Computed values

BF3/C54-TiSi2(001) adsorption system with a bare substrate, non-dissociative adsorption, θ = 0.64 nm⁻²; rev-vdW-DF2 (remark: the thin slab distorts; the surface is metastable, as it has a lower form); min. d(F–Ti), adsorbate F to surface Ti 2.21 Å
gaseous bis(1-dimethylamino-2-methyl-2-propoxo)nickel (Ni(dmamp)2), C atom (bonded to 3 H and C; one of 4 alike), isolated molecular species; HSE06 ΔSCF on r2SCAN+rVV10 geometries (remark: its lab check passed, but lacked some of these elements); EB(C 1s) (E_vac = 0, calibrated to one experimental line) 289.75 eV; ΔEB(C 1s) relative to C bound to 4 H in CH4(g) -1.09 eV
pristine am-InGaZnO4 surface, C atom (in C4H10Al; bonded to 3 H and C; C-C 1.54 Å) of reacted AlEt3 (split into C4H10Al (on O) and C2H5 (on Ga)), adsorbed at a surface density of 0.86 × 10¹⁴ per cm²; PBEsol ΔSCF on r2SCAN+rVV10 geometries (remark: not checked against measurements; one small patch, and a learned potential made the glass; other products may be lower); shift in carbon 1s binding energy from that of carbon bonded to 3 H and one C in the gas-phase AlEt3 monomer -0.22 eV
oxygen vacancy (V_O) in a-Ga2O3; HSE06 (relaxed in HSE06) (remark: a learned potential made the glass; not checked against measurements; in r2SCAN it would probably ionise first at most sites; a larger cell would probably lower r2SCAN's barrier at most sites); σ(Em,min) over sites, single vacancy hop, q = 0 0.63 eV
wurtzite GaN co-doped with Ca (8.33% of cation sites) and Ge (8.33% of cation sites), no applied stress, one SQS realization with cell contents Ga40Ca4Ge4N48, uniformly poled (one domain); DFT-PBEsol (remark: not checked against measurements); stiffness coefficient C11 299 GPa; stiffness coefficient C12 119 GPa; stiffness coefficient C13 97 GPa; stiffness coefficient C33 317 GPa; stiffness coefficient C44 78 GPa
an O vacancy near the interface of amorphous HfO2 on amorphous InGa3Zn2O8, 0.1 Å into the amorphous HfO2 from interface 2, total charge +2, reaction: H in the O vacancy + H on a nearby anion → the vacancy + H2; DFT-r2SCAN (remark: one path at one site in one model; not checked against measurements); reverse activation energy 0.22 eV
amorphous Al2O3 with 7.2×10¹⁴ OH/cm², reaction O-[C4H12NSi]* + Ru(EtCp)2 → O-Ru(EtCp)* + [C4H12NSi]EtCp (Ru(EtCp)2 = bis(ethylcyclopentadienyl)ruthenium) at a full inhibitor layer of bis(dimethylamino)dimethylsilane (bound by SiMe2(NMe2)2 + H* → SiC4H12N* + C2H7N; 1.8 per nm²), cell footprint 1.11 nm²; r2SCAN+rVV10 (remark: not checked against measurements; from a constrained structure, not a true saddle; one patch of a glass that a learned potential made; the slab has a lower form); ΔE‡ relative to the separated reactants 5.38 eV; ΔE‡ (from the adsorbed state) 6.09 eV
methylated amorphous SiO2 (a model of SiOCH), with 2.8 Si-CH3 and 1.4 OH per nm², reaction Ru(tmm)(CO)3 → Ru(tmm)(CO)2* + CO (Ru(tmm)(CO)3 = tricarbonyl(trimethylenemethane)ruthenium), 1.45 nm² cell, gas at 10 Pa; transition-state theory on HSE06-D3(BJ)//r2SCAN+rVV10 (remark: r2SCAN+rVV10 missed its lab check on sticking probabilities; one patch of a glass that a learned potential made; the slab may have a lower form; with estimated vibrations); log10 of the net turnover frequency in s⁻¹ at 150 °C, neglecting competing reactions -15.1; log10 of the net turnover frequency in s⁻¹ at 250 °C, neglecting competing reactions -12.3; log10 of the net turnover frequency in s⁻¹ at 350 °C, neglecting competing reactions -10.4; log10 of the net turnover frequency in s⁻¹ at 450 °C, neglecting competing reactions -9.0
decomposition of surface-bound NH3 to surface-bound NH2 and H on Mo(110) with 1.7 coadsorbed (CH3)3CN per nm², 1.75 nm² of surface per periodic cell; harmonic transition-state theory on optB88-vdW//rev-vdW-DF2 (remark: the same calculation in rev-vdW-DF2 missed its lab check on clean surfaces' barriers); log10 of the forward rate coefficient in s⁻¹ at 200 °C 6.1; log10 of the forward rate coefficient in s⁻¹ at 300 °C 7.1; log10 of the forward rate coefficient in s⁻¹ at 400 °C 7.9; log10 of the reverse reaction rate per site in s⁻¹ at unit coverages and 300 °C -1.5
In3AlAs4 in P-43m, no. 215, germanium substitutional on indium, atomically ordered alloy; r2SCAN+rVV10 with HSE06 band edges (remark: this method missed its lab check); highest stable charge state 1 e; lowest stable defect charge state 0.00 e
a free-standing (100) film of 8 cation layers cut from tetragonal (P42/nmc) ZrO2, indexed on a 3.6 × 3.6 × 5.2 Å cell, with 1 NH3 taken up on each face per 37 Å² cell; r2SCAN+rVV10 (remark: not checked against measurements; it may have no barrier to the lower form; sensitive to the arrangement of H; only metastable; the k-mesh can miss a band edge); electron affinity χ referenced to the bulk CBM on the side with the higher vacuum level 2.75 eV; electron affinity (EA) based on the bulk conduction band edge, on the side where the vacuum level is lower 1.81 eV
unsupported (001) nanosheet comprising 6 cationic layers of orthorhombic Pca21-Hf0.5Zr0.5O2, polar axis c, Hf and Zr in alternate planes, at +3% biaxial strain, bare, faces named by its polarization as cut; r2SCAN+rVV10 (remark: not checked against measurements); relative energy of the identically strained bulk counterpart (unstrained monoclinic P21/c bulk taken as zero) 120.3 meV per cation